DFT results

DFT (LDA) gives the (311) surface of PdAl2 (Fm-3m) (8.9 Å film) (remark: doubtful: it includes the strain energy of another functional's geometry) a surface energy of 1.81 J/m².

DFT (LDA) gives As substituting for Sn in Si4Ge3Sn (P3m1) (1 in 4) (remark: doubtful: it includes the strain energy of another functional's geometry) a substitution energy of 0.05 eV.

DFT (PBEsol) gives the (11-20) surface of In3PSb2 (P3m1) (8.9 Å film) a mean distance to the nearest neighbour of 2.672 Å, a distance between the film's outermost nuclei of 7.649 Å and a shortest distance between two atoms of 2.517 Å.

DFT (PBE) gives CdSnO$_{3}$ (R32) a mean electron effective mass of 0.14 electron masses.

DFT (r2SCAN) predicts that a Ga substitutional (Ga$_{Pt}$) in hcp Pt (P6$_{3}$/mmc) (1 in 36) (remark: doubtful) has a density of states within about 0.4 eV of the Fermi level of 1.347 states/eV per atom.

DFT (PBEsol) predicts that the (100) surface of theta-Al2O3 (C2/m) (5.8 Å film) has an electron affinity of 2.82 eV. When Al2O3 (phase not stated) is measured, the electron affinity is 1.92 eV.

DFT (PBEsol) predicts that the half-Heusler NbCoSn(110) surface (8.3 Å film) has a mean distance to the nearest neighbour of 2.433 Å, a distance between the film's outermost nuclei of 6.694 Å and a shortest distance between two atoms of 2.338 Å.

DFT (r2SCAN) predicts that ScMn$_{2}$AlC (P4/mmm) (remark: doubtful: the cell and its end members may not have kept one structure) has an energy of mixing from Mn3AlC and Sc3AlC in the Pm-3m structure of 78.61 meV/atom.

DFT (r2SCAN) gives a neutral Hf vacancy in Hf2Ge (I4/mcm) (24-atom cell) a density of states within about 0.4 eV of the Fermi level of 0.598 states/eV per atom.

PBE+D3(BJ) gives Bi$_{3}$SbTe$_{6}$ (Cm) a volume of 33.1 Å³ per atom.

DFT (PBE) gives the MgBe$_{3}$O$_{4}$(11-20) surface (P3m1) (7.2 Å film) a calculated band gap of 3.92 eV.

SevenNet-l3i5 (machine-learned potential) predicts that a neutral Mg antisite on the Si site (Mg$_{Si}$) in MgSiO$_{3}$ (C2/m) (30-atom cell, from the pure elements) has a formation energy of 3.78 eV.

HSEsol gives a neutral Sb antisite on the In site (Sb$_{In}$) (site 1 of 4) in In$_{4}$Al$_{2}$As$_{3}$Sb$_{3}$ (P3m1) (36-atom cell) a net spin moment of the cell of 0.019 μB and a largest spin moment on one atom of 0.002 μB.

DFT (LDA) predicts that a (11-20) thin film of HfSn (about 8 Å thick, with Li for the outermost Hf) has a work function of 3.65 eV.

DFT (PBE) gives a Ni-for-Pt substitution (Ni$_{Pt}$) in MnP-type PtSi (1 in 16) a lattice constant a of 5.623 Å, a lattice constant b of 3.617 Å, a lattice constant c of 5.976 Å, a mean distance from the doped site to its 10 nearest neighbours of 2.619 Å and a change in volume per atom of -1.215 %.

DFT (PBEsol) predicts that LaTaN2O (Fmmm) has a lattice constant a of 7.837 Å, a lattice constant b of 7.968 Å, a lattice constant c of 8.237 Å, a density of 9.397 g/cm³, a mean distance to the nearest neighbour of 2.133 Å and a shortest distance between two atoms of 2.024 Å.

rVV10 gives Bi$_{4}$Sb$_{2}$Te$_{9}$ (C2/m) a formation energy of -0.19 eV per atom.

DFT (LDA) predicts that the BaSrBi(100) surface (I4/mmm) (10.2 Å film) has a work function of 1.32 eV.

DFT (LDA) predicts that Co2B (I4/mcm) has a net magnetic moment of 0.52 μB per atom. Experiment gives it a saturation moment per atom of 0.507 μB (printed per 3d atom).

DFT (r2SCAN) predicts that CaPbMg$_{4}$S$_{6}$O$_{24}$ (P-3) has a hole mass (harmonic mean over directions) of 5.494 m_e and an energy of mixing from CaMg2S3O12 and PbMg2S3O12 in the P63/m structure of -3.107 meV/atom.

DFT (PBE) predicts that a neutral vacancy on the S sublattice (V$_{S}$) in a sheet of WS$_{2}$ (36-atom cell) has an electron affinity of 4.38 eV.

PBE+D3(BJ) predicts that a neutral vacancy on the S sublattice (V$_{S}$) (next to 2 Hf and 1 Ti) in HfTi$_{2}$ZrS$_{8}$ (P2/m) (24-atom cell, from the pure elements) has a formation energy of 3.56 eV.

r2SCAN+D3(BJ) predicts that GeCrTe$_{3}$ (R-3) has a calculated band gap of 0.54 eV. Experimentally, GeCrTe3 (R-3) has a band gap of 0.6 eV (indirect, approximate).

DFT (r2SCAN) gives an In-for-Sn substitution (In$_{Sn}$) in Ba$_{2}$TiSnO$_{6}$ (Fm-3m) (1 in 4) a lattice constant a of 8.164 Å, a mean distance from the doped site to its 6 nearest neighbours of 2.158 Å and a change in volume per atom of 1.184 %.